Q: What does DFT-PBEsol give for AlCa₂Sb in Amm2?
A: The N(E) within ~0.2 eV of E_F is 0.704 states/eV per atom and the mean magnitude of the group velocity on the Fermi surface is 3.262 10⁵ m/s.